{"compound": "TbCoSi", "space_group": "Pnma", "method": "DFT-r2SCAN", "ΔHf [eV/atom]": -0.67}
{"compound": "C14H16AuS6", "space_group": "P-1", "method": "r2SCAN+rVV10", "G-modulus [GPa]": 7.5, "Young's modulus of elasticity [GPa]": 19.2, "transverse contraction ratio": 0.28, "density ρ [g cm⁻³]": 2.30, "hydrostatic bulk modulus [GPa]": 13.1, "A^U": 5.3}
{"compound": "Mg3Ru3Ga2B", "space_group": "P-62m", "method": "DFT-r2SCAN", "V/N [Å³/atom]": 13.9}
{"compound": "BaMgAuGa2", "space_group": "Imm2", "method": "DFT-r2SCAN", "DOS at EF with SOC [per eV per atom]": 0.45}
{"compound": "Ba2LuAuO6", "space_group": "Fm-3m", "method": "DFT-r2SCAN", "average net Bader charge per Ba atom [e]": 1.59, "average net Bader charge per Lu atom [e]": 2.18, "average net Bader charge per Au atom [e]": 1.73, "average net Bader charge per O atom [e]": -1.18}
{"compound": "Cs2CuCdBr6", "space_group": "I4/mmm", "method": "r2SCAN+rVV10", "net spin moment [μ_B/atom]": 0.00}
{"compound": "Li2MgCoCl6", "space_group": "R3", "method": "r2SCAN+U", "n-type DOS effective mass [m0]": 19, "electron effective density of states (Nc) at 300 K [cm^-3]": 2.1e+21, "energy separation to the next conduction band of the same spin [eV]": 0.64, "hole eff. mass [m0]": 3.8, "DOS effective mass m*_DOS (holes) [m0]": 6.5, "valence band effective density of states Nv at 300 K [cm^-3]": 4.2e+20}
{"compound": "CaRh3As2", "space_group": "C2/m", "method": "DFT-r2SCAN", "ΔHf [eV/atom]": -0.81}
{"compound": "Ag3SbSe4", "space_group": "Pmn21", "method": "r2SCAN+rVV10", "4d orbital population per Ag atom (occupied states)": 9.8, "occupied Ag 4d band center relative to the valence band maximum [eV]": -3.58, "5s orbital population per Sb atom (occupied states)": 1.5, "occupied Sb 5s band center relative to the valence band maximum [eV]": -10.67, "5p orbital population per Sb atom (occupied states)": 2.6, "4p orbital population per Se atom (occupied states)": 4.6}
{"compound": "AgScTe2", "space_group": "R-3m", "method": "r2SCAN shifted to the HSE06 gap + SOC", "index of refraction at 589 nm for light polarized perpendicular to the c-axis": 4.30, "nc(589 nm)": 4.02}
{"compound": "CrPd14Te", "space_group": "P4/mmm", "method": "DFT-r2SCAN", "average net Bader charge per Cr atom [e]": 1.03, "average net Bader charge per Pd atom [e]": -0.11, "average net Bader charge per Te atom [e]": 0.49}
{"compound": "TlFeSe2", "space_group": "C2/m", "method": "r2SCAN+rVV10", "mh* (∥ b) [m0]": 0.86, "hole eff. mass (a direction) [m0]": 1.1, "hole effective mass perpendicular to the ab plane [m0]": 2.6}
{"compound": "NiS2O6F2", "space_group": "P-3", "method": "r2SCAN+U+rVV10 shifted to the HSE06 gap", "energy at which direct absorption first reaches 1 per micrometre [eV]": 6.14, "calculated onset–gap separation (E_onset − E_gap) [eV]": 0.22, "energy at which direct absorption first reaches 10 per micrometre [eV]": 6.24, "absorption coefficient at 589 nm from direct transitions [per μm]": 0.00, "ideal solar conversion efficiency of a 0.5 micron thick PV cell without phonon-assisted absorption [%]": 0.0}
{"compound": "NiPt3", "space_group": "Pmm2", "method": "DFT-r2SCAN", "ρ × λ (worst axis) [×10⁻¹⁶ Ω m²]": 9.13, "spin polarization of the current [%]": 14}
{"compound": "Li4Ba3Bi4", "space_group": "Immm", "method": "r2SCAN+rVV10", "solar-weighted absorptance of an optically thick sample [%]": 65, "T_lum (film thickness 10 nm) [%]": 38, "width of the photon-energy range with hyperbolic dispersion [eV]": 0.14, "average interband contribution to Im(ε) in the 800–2500 nm range": 2.3}
{"compound": "La3AgIn2", "space_group": "P-3m1", "method": "DFT-r2SCAN", "net spin moment [μ_B/atom]": 0.13}